Computed values

[optB88-vdW] trigonal Nb2MoSe2Te4 (space group P3m1), Sb on the Te site (site 3 of 4), 1 of 16 replaced (remark: doubtful: it includes the strain energy of another functional's geometry): substitution energy = 1.0 eV
[AM05] Zr2TiNi (space group P4mm) (remark: without LO-TO splitting): top optical phonon = 261 cm⁻¹
[DFT-PBEsol] tetragonal FePt4Ni4 (space group I4/mmm), (100) facet, 7.8 Å slab: net moment = 0.8 μB per atom
[rVV10] rhombohedral germanium phosphide (GeP) (space group R3m), sheet, 3 ML (remark: doubtful): ionization potential = 5.0 eV
[DFT-r2SCAN] hexagonal Y3Ni2AuIn3 (space group P-62m), (10-10) facet, 13.0 Å slab: work function = 3.5 eV
[r2SCAN+SOC] cubic MnAl12 (space group Im-3), Ga on the Al site, 1 of 24 replaced: density of states within about 0.4 eV of the Fermi level = 0.285 states/eV per atom
[DFT-PBEsol] RbZn4P3 (space group R-3m), Te substituting for P (4-fold site), 1 in 12: calculated gap between filled and empty levels = 0.000 eV
[r2SCAN+rVV10] trigonal BaSr2Fe3O9 (space group P-3m1) (remark: doubtful: it includes the strain energy of another functional's geometry): energy of mixing from BaFeO3 and SrFeO3 in the Pm-3m structure = 6.758 meV/atom
[DFT-r2SCAN] tetragonal Zr4ZnGa (space group P4/mcc), (101) facet, 8.2 Å slab: mean distance to the nearest neighbour = 2.772 Å, distance between the film's outermost nuclei = 6.752 Å, shortest distance between two atoms = 2.562 Å
[r2SCAN+D3(BJ)] InGa3As4 (space group Amm2) (remark: doubtful: it includes the strain energy of another functional's geometry): energy of formation = -0.3 eV per atom
[EAM (force field)] trigonal Pt7Ag2 (space group P-31m), (0001) facet, 6.9 Å slab: surface energy = 2.6 J/m²
[DFT-PBEsol] trigonal Rb2LiRhBr6 (space group P-3m1): bulk modulus = 12 GPa
[vdW-DF3-opt2] tetragonal Cu2HgSnTe4 (space group I-42m), Mo on the Sn site, 1 of 4 replaced: calculated gap between filled and empty levels = 0.000 eV
[DFT-HSE06] Ti2GaC MAX phase, Si on the Ga site, 1 of 8 replaced: substitution energy = -0.2 eV
[DFT (LDA)] tetragonal Ti4CoCu3 (space group I4mm), (100) facet, 6.4 Å slab (remark: doubtful: it includes the strain energy of another functional's geometry): surface energy = 2.1 J/m²
[PBEsol+DMFT] orthorhombic Ti4FeNi (space group Cmmm), (100) facet, 8.4 Å slab: largest lasting moment of a d shell in the paramagnet = 0.284 μB, largest instantaneous moment of a d shell = 1.775 μB, mass enhancement of the quasiparticles = 1.269